{"compound": "beta-Si3N4", "space_group": "P63/m", "system": "Ge on Si's site next to interstitial H, charge 0, spin 1/2, about Cs symmetry, nucleus: N with 2 Si at 1.72 to 1.73 Å and 1 Ge at 1.88 Å, 1.88 Å from the atom with the most spin, mean of 2 alike", "method": "PBEsol on HSE06 geometries", "remark": "this charge is never the stable one", "isotropic ¹⁴N hyperfine coupling a [MHz]": 10.1, "axial ¹⁴N hyperfine coupling b (A∥ = a + 2b) [MHz]": 4.14, "quadrupole coupling eQVzz/h of ¹⁴N [MHz]": -2.22, "net spin on the atom (in its Voronoi cell) [electrons]": 0.080}
{"compound": "wurtzite GaN", "space_group": "P63mc", "system": "vacancy of Ga, charge -2, spin 1/2, about Cs symmetry, nucleus: N with 3 Ga at 1.84 to 1.85 Å, 3.53 Å from the atom with the most spin, mean of 3 alike", "method": "DFT-HSE06", "isotropic ¹⁴N hyperfine coupling a [MHz]": 2.12, "axial ¹⁴N hyperfine coupling b (A∥ = a + 2b) [MHz]": 1.10, "quadrupole coupling eQVzz/h of ¹⁴N [MHz]": -2.39, "field-gradient asymmetry η": 0.06, "net spin on the atom (in its Voronoi cell) [electrons]": 0.019, "net s spin on the atom (in its PAW sphere) [electrons]": 0.001}